Simulation summary

crystal, symmetry, system, theory, binding energy of an extra hydrogen atom to the host lattice [eV], excess volume of the cell with one added H atom over the pristine cell [Å^3], change in total cell magnetisation on addition of one hydrogen atom [μ_B]
Ti3CoB2, Amm2, interstitial H, GGA-PBE, 0.57, 2.2, 0.21